When bcc W Σ5 (310)[001] symmetrical tilt grain boundary with Zn impurity (area per solute atom of 0.79 nm²) is calculated with DFT-r2SCAN (remark: not checked against measurements), the solute energy at the most stable free-surface site on either side of the fracture, relative to substitutional solution in bulk W (negative = segregates) is -2.51 eV.
We ran DFT-r2SCAN on Sn at the coincidence interface of W(001) with TiN(001) (one solute atom per 0.80 nm², matched at 8:9 surface cells, rotated by 45°, TiN strained by -0.2% and -0.2%) (remark: not checked against measurements; an idealized interface, with no sites tried inside the TiN) and found that its free-surface segregation energy of a solute from a substitutional site in bulk W to the TiN fracture surface (negative if bound) is -1.17 eV.